AuMgP in P6_3/mmc / SCAN / formation energy: -0.42 eV/atom
SnTiS2Se2 in Cm / rVV10 / formation energy: -0.77 eV/atom
LaB4C4 in P-6m2 / HSE06 (remark: doubtful: it includes the strain energy of another functional's geometry) / formation energy: -0.12 eV/atom
Al2Ga2Sc in I4/mmm / WC (remark: doubtful: it includes the strain energy of another functional's geometry) / formation energy: -0.26 eV/atom
Mn3VTe8 in R-3m / r2SCAN+rVV10 (remark: doubtful: it includes the strain energy of another functional's geometry) / formation energy: -0.41 eV/atom
Ni4Fe in I4/m / PBEsol / formation energy: -0.04 eV/atom
SnZnAg2Ba in Imm2 / r2SCAN / formation energy: -0.32 eV/atom
Ca2AgSbS4 in Imma, Imma order with 46% unlike pairs / MACE-MPA-0 (machine-learned potential) / formation energy: -1.08 eV/atom
CuAlS2 in R-3m / r2SCAN / formation energy: -0.85 eV/atom
BaCa3Te4 in Cmmm / HSE06 / formation energy: -1.86 eV/atom
Zn3Hg2Se3Te2 in Cm / r2SCAN / formation energy: -0.50 eV/atom
Au8Mo in I4/mmm / PBEsol / formation energy: 0.18 eV/atom